Computed values

θ-aluminum(III) oxide [C2/m], Hf–vacancy defect pair (HfAl–VO), charge 0, spin 1/2, on the Al site with 6 O at a mean 1.93 Å and the O site with 3 Al at a mean 1.79 Å, about Cs symmetry, nucleus: Al with 4 O at 1.74 to 1.80 Å, 5.07 Å from the atom with the most spin, mean of 2 alike
functional: hybrid DFT (HSE06)
²⁷Al quadrupolar coupling constant: 5.35 MHz
asymmetry parameter η: 0.47
local spin population from Voronoi analysis: 0.004 electrons
PAW-sphere s spin population of the atom: 0.001 electrons
Np↑ − Np↓ in the atom's PAW sphere: 0.002 electrons
d-projected spin magnetization within the atom's PAW sphere: 0.001 electrons

aluminium nitride, Li–Ti defect pair (LiAl–TiAl), charge +1, spin 1, about C1 symmetry, nucleus: Al with 4 N at 1.87 to 1.89 Å, 1.89 Å from the atom with the most spin
functional: DD-PBE0 on HSE06 geometries
remark: the ground state is unsure
²⁷Al quadrupolar coupling constant: 4.02 MHz
local spin population from Voronoi analysis: -0.001 electrons